DFT results

MnFe(BO3)2 (P-1) by r2SCAN+U => VBM offset between the two spin channels 0.56 eV, conduction band edge splitting ΔEc between spin channels 2.63 eV
Mn2Cr(PO4)3 (C2/c) by r2SCAN+U => VBM offset between the two spin channels 0.03 eV, conduction band edge splitting ΔEc between spin channels 0.10 eV
FeV(PO4)2 (P1) by r2SCAN+U => VBM offset between the two spin channels 0.64 eV, conduction band edge splitting ΔEc between spin channels 0.01 eV
Li2NpSnCl8 (P-1) by r2SCAN+U => VBM offset between the two spin channels 0.12 eV, conduction band edge splitting ΔEc between spin channels 0.71 eV
Cd5Mn3Cl16 (Cm) by r2SCAN+U+rVV10 => VBM offset between the two spin channels 0.09 eV, conduction band edge splitting ΔEc between spin channels 0.02 eV
Sr2ZnReO6 (P2_1/c) by DFT (r2SCAN) => VBM offset between the two spin channels 2.19 eV, conduction band edge splitting ΔEc between spin channels 0.34 eV
CsEuAsS3 (P2_1/c) by r2SCAN+rVV10 => VBM offset between the two spin channels 2.04 eV, conduction band edge splitting ΔEc between spin channels 0.08 eV
Na4UMo4O16 (I41/a) by r2SCAN+U => VBM offset between the two spin channels 1.92 eV, conduction band edge splitting ΔEc between spin channels 0.69 eV
Ca5AgCl12 (C2/m) by r2SCAN+rVV10 => VBM offset between the two spin channels 0.12 eV, conduction band edge splitting ΔEc between spin channels 4.56 eV
AcAlPuO6 (P312) by r2SCAN+U => VBM offset between the two spin channels 0.54 eV, conduction band edge splitting ΔEc between spin channels 0.74 eV
C9H10EuN3O9 (P-1) by r2SCAN+rVV10 => VBM offset between the two spin channels 0.01 eV, conduction band edge splitting ΔEc between spin channels 3.17 eV
VSb4O12 (P1) by r2SCAN+U => VBM offset between the two spin channels 0.45 eV, conduction band edge splitting ΔEc between spin channels 0.07 eV
K2LiPuCl5 (Cmc2_1) by r2SCAN+U => VBM offset between the two spin channels 4.68 eV, conduction band edge splitting ΔEc between spin channels 0.71 eV
CaNi(SeO4)2 (R-3) by r2SCAN+U => VBM offset between the two spin channels 0.21 eV, conduction band edge splitting ΔEc between spin channels 0.07 eV
Sr2YTcO6 (P21/c) by DFT (r2SCAN) => VBM offset between the two spin channels 1.75 eV, conduction band edge splitting ΔEc between spin channels 0.65 eV
Na2Cu(SO4)2·2H2O (P2_1/c) by r2SCAN+U => VBM offset between the two spin channels 0.03 eV, conduction band edge splitting ΔEc between spin channels 3.37 eV